Calculated properties

Formula; System; Functional; Remark; log10 of the forward rate coefficient in s⁻¹ per surface site at 200 °C, for unit coverages of the reactants; log10 of the forward rate coefficient in s⁻¹ per surface site at 300 °C, for unit coverages of the reactants; log10 of the forward rate coefficient in s⁻¹ per surface site at 400 °C, for unit coverages of the reactants; log10 of the backward rate constant in site⁻¹ s⁻¹ at 300 °C and unit coverages
Langmuir–Hinshelwood step N2H4* + O* → NH2NH* + OH* on the (0001) surface of Ru precovered with 9.8 O per nm²; 1.02 nm² of surface per periodic cell; harmonic transition-state theory on optB88-vdW//rev-vdW-DF2; "the same calculation in rev-vdW-DF2 missed its lab check on clean surfaces' barriers; the layer rearranges into a higher form than its reference, and a lower one may exist"; 5.6; 6.8; 7.7; 5.3
step in which adsorbed MoO(OH)Cl2 and adsorbed H react to give adsorbed MoOCl2 and adsorbed H2O on Mo(110); -; harmonic transition-state theory on optB88-vdW//rev-vdW-DF2; "the same calculation in rev-vdW-DF2 missed its lab check on barriers; the saddle is only one stage's, and another may be higher; DFT didn't follow the whole path; further bonds break past the saddle"; -3.1; -0.1; 1.9; 9.3